formula  theory  remark  log10 of the rate constant in cm³ molecule⁻¹ s⁻¹ (100 °C, high-pressure limit)  log10 of the rate constant in cm³ molecule⁻¹ s⁻¹ (200 °C, high-pressure limit)  log10 of the rate constant in cm³ molecule⁻¹ s⁻¹ (300 °C, high-pressure limit)  log10 of the rate constant in cm³ molecule⁻¹ s⁻¹ (400 °C, high-pressure limit)
gas-phase silylation Si(CH3)3(N(CH3)2) + Si2H6 → CH3Si(CH3)2SiH3 + SiH3N(CH3)2  transition-state theory with Eckart tunneling on PBE0-D3(BJ)//ωB97X-D3(BJ)  not checked against measurements  -40.5  -35.4  -32.0  -29.6